Task: estimate the r2SCAN result for Ti3Ge (I-4).
Answer: density 5.36 g cm⁻³, E_compound − E_competing phases 16 meV atom⁻¹, E_coh 4.97 eV per atom and DOS at the Fermi level 0.82 per eV per atom

Q: What does r2SCAN give for MnCo₃Al₄ (R-3m)?
A: The density is 5.83 g cm⁻³, the E_compound − E_competing phases is 52 meV atom⁻¹, the E_coh is 4.40 eV per atom and the DOS at the Fermi level is 0.32 per eV per atom.